First-principles data

Calculations on a calcium dopant on a sodium site in AuNa2Sb in Cmcm with r2SCAN+rVV10 with HSE06 band edges (remark: further charges may be stable) yield a (+/0) CTL above the VBM of 0.66 eV and a donor ionization energy (+/0) of 0.01 eV. Calculations on a chromium dopant on an yttrium site in BiO3Y3 in C2/m (site 4i at 0.13 0 0.9) with r2SCAN with HSE06 band edges (remark: further charges may be stable) yield a (−/2−) CTL above the VBM of 0.26 eV and a (−/2−) CTL below the CBM of 0.45 eV. Calculations on the bismuth self-interstitial in BiO4Y in P2/c with DFT-HSE06 yield a (5+/3+) CTL above the VBM of 1.24 eV, a (5+/3+) CTL below the CBM of 0.92 eV, a (3+/+) CTL above the VBM of 1.91 eV and a (3+/+) CTL below the CBM of 0.25 eV. Calculations on a neodymium vacancy in NdPS in Pnma (site 4c at 0.02 0.25 0.15) with DFT-HSE06 (remark: further charges may be stable; 4f levels left out) yield a (−/2−) CTL above the VBM of 0.74 eV and a (−/2−) CTL below the CBM of 0.02 eV.